First-principles data

single Pd adatom on the Ta(110) surface, unreacted with the surface by RPBE (remark: the same calculation in r2SCAN+rVV10 missed its lab check) -> adatom adsorption energy vs. free atom, sign chosen so that positive means bound 4.37 eV
CuAu-I ordered InGaAs2 [P-4m2], missing Ga atom next to a Si dopant on an In site, an ordered alloy, in its lowest form at each charge by DD-r2SCAN (remark: not checked against measurements) -> lowest eigenvalue of the elastic dipole tensor in charge state 0 (positive for lattice expansion) -14.8 eV, intermediate eigenvalue of the elastic dipole tensor in charge state 0 (positive for lattice expansion) -11.6 eV, elastic dipole tensor, max. principal value (q = 0, > 0 for expansion) -5.6 eV
HfPtAl [P-62c], r2SCAN structure by r2SCAN + spin-orbit coupling + Boltzmann transport with a constant mean free path (remark: not checked against measurements) -> transverse ordinary magnetoresistance Δρ/ρ0 (three-axis mean, B × mean free path = 100 T·nm) 2.4 %, transverse ordinary magnetoresistance Δρ/ρ0 (three-axis mean, B × mean free path = 1000 T·nm) 66 %, longitudinal orbital magnetoresistance Δρ/ρ at Bℓ = 100 T nm, averaged over three axes 0.95 %, longitudinal orbital magnetoresistance Δρ/ρ at Bℓ = 1000 T nm, averaged over three axes 17 %
MoZn7 [Fm-3m], r2SCAN structure by HSE06 + Boltzmann transport with a constant relaxation time (remark: the same calculation in r2SCAN missed its lab check on Hall coefficients for a constant mean free path) -> initial slope dρ_H/dB of the ordinary Hall resistivity at 295 K (negative if electron-like) -5.08 ×10⁻¹⁰ m³/C
polar orthorhombic (Pca21) HfO2 with Mg on 3.12% of the cation sites and compensating vacancies on 1.56% of the O sites, (001) film at +1% biaxial strain, one quasi-random Hf31MgO63 cell, single domain, axis 1 the long one and 3 along the polarization as counted from fluorite by DFT (r2SCAN) (remark: not checked against measurements) -> elastic stiffness C11 307 GPa, elastic stiffness C22 387 GPa, elastic stiffness C33 385 GPa, elastic stiffness C23 118 GPa, elastic stiffness C13 85 GPa, elastic stiffness C12 104 GPa
Co(CH2CHCH2)(CO)3* + H* -> Co(CO)3* + CH3CHCH2* on Co/Si-terminated CoSi (100) by RPBE//rev-vdW-DF2 (remark: this method puts whole depositions too far uphill) -> reaction energy for separately adsorbed reactants and products -2.16 eV
bare NiAl(110) surface, N atom (bonded to 2 C and Si) of intact adsorbed SiH2(NMe2)2, coverage 1.08 per nm² by r2SCAN on r2SCAN+rVV10 geometries (remark: the hole is probably overscreened in this small cell) -> Bader charge of N with the core hole (hole charge included) -1.34 e, extra electrons in the adsorbate's Bader volumes with the core hole relative to the ground state (overestimate of charge transfer) 0.65
amorphous HfO2 slab terminated by 6.7 F per nm², inhibitor layer of aniline (bound by aniline → aniline*), 1.19 nm² cell by r2SCAN+rVV10 (remark: this method missed its lab check on layers' densities and losses; one patch of a glass that a learned potential made; the slab has a lower form) -> reaction energy per added molecule from 0 to 0.8 per nm² -1.55 eV, reaction energy per added molecule from 0.8 to 1.7 per nm² -1.60 eV, reaction energy per added molecule from 1.7 to 2.5 per nm² -1.52 eV, reaction energy per added molecule from 2.5 to 3.3 per nm² -1.05 eV, reaction energy per added molecule from 3.3 to 4.2 per nm² -0.42 eV
amorphous InGaZnO_x (In/Ga/Zn molar ratio 1/1/2), O atom (neighbours Zn at 1.98 Å (which has 5 O), Zn at 2.03 Å (3 O), Ga at 2.05 Å (5 O), In at 2.09 Å (4 O); 2.38 Å from the defect) at an O vacancy holding one H (charge 0; as H on metal; the missing O was bonded to 1 In and 2 Zn; nearest metals In at 1.6 Å, Zn at 2.2 Å, Zn at 2.4 Å, Zn at 3.1 Å and Ga at 3.4 Å) by LAK on r2SCAN geometries (remark: a learned potential made the glass; it may ionize in a larger cell; this form is never the stable one in HSE06) -> s-orbital spin population in the atom's PAW sphere 0.005 electrons, p component of the local spin magnetization in the PAW sphere 0.081 electrons
V2AlC [P6_3/mmc], H interstitial migration, at the highest saddle for diffusion within the (001) plane, H next to 1 Al and 2 V by DFT (r2SCAN) (remark: rough, from a coarse k-mesh) -> relaxation volume 2.3 Å^3
SiH(NMe2)3 adsorbed on hydroxylated monoclinic ZrO2(-111), with 4.5 bridging OH per nm², coverage 0.75 per nm², intact by RPBE-D3//r2SCAN+rVV10 (remark: not checked against measurements; a bond of the surface opens) -> energy of adsorption, negative when adsorption is favorable -1.26 eV
bare C54-phase TiSi2(001), surface Si atom (bonded to H, Si and 4 Ti; level with the adsorbate-free surface's top heavy atom) beside reacted AsH3 (split into AsH2 (on Si and Ti) and H (on Si and Ti)), coverage 0.64 per nm² by r2SCAN+rVV10 (remark: the thin slab distorts; the surface is metastable, as it has a lower form; other products may be lower) -> length of the Si–H bond 1.62 angstrom, bonded Si–Si distance 2.53 angstrom, Si-Ti bond length (min) 2.58 angstrom, largest bond length d(Si–Ti) 3.01 angstrom
amorphous InGaZnO_x (In/Ga/Zn molar ratio 10/1/1), In atom (bonded to 5 O; 3.94 Å from the defect) at an O vacancy holding one H (charge -1; as H on metal; the missing O was bonded to 3 In; nearest metals Ga at 1.6 Å, In at 2.1 Å, In at 2.1 Å, In at 2.2 Å and In at 3.9 Å) by DFT (r2SCAN) (remark: such values missed their lab check, which had only other elements; a learned potential made the glass; it may ionize in a larger cell; metals trap two of the electrons, and in HSE06 such forms are almost never as stable as charge +1) -> C_Q (e²qQ/h) of ¹¹⁵In -155 MHz, asymmetry parameter of the nuclear quadrupole interaction 0.81
MgAlSi [Pnma], r2SCAN structure, axes b < a < c by LAK -> specific Sharvin conductance, (001) plane 0.551 ×10¹⁵ S/m², specific Sharvin conductance, (100) plane 0.256 ×10¹⁵ S/m², specific Sharvin conductance, (010) plane 0.650 ×10¹⁵ S/m², specific Sharvin conductance, (110) plane 0.571 ×10¹⁵ S/m², specific Sharvin conductance, (101) plane 0.393 ×10¹⁵ S/m², specific Sharvin conductance, (011) plane 0.612 ×10¹⁵ S/m²
α-Al2O3, P dopant on an Al site, charge -3, spin 1/2, about C1 symmetry, nucleus: Al with 6 O at 1.83 to 1.98 Å, 4.49 Å from the atom with the most spin by PBEsol on HSE06 geometries (remark: this charge is never the stable one) -> ²⁷Al quadrupolar coupling constant -2.74 MHz, net unpaired spin inside the atomic Voronoi polyhedron 0.006 electrons
Ge_Mo in Mo3Si(110) (Si-terminated, site depth 0.6 Å) by r2SCAN+rVV10 on rescaled rev-vdW-DF2 geometries (remark: the same calculation in rev-vdW-DF2 missed its lab check on pure metals) -> ΔE_sub (Ge from Ge(s), Mo to Mo(s)) 1.24 eV, energy of segregation from the corresponding site 4.1 Å deep to this site (negative if favorable) -0.59 eV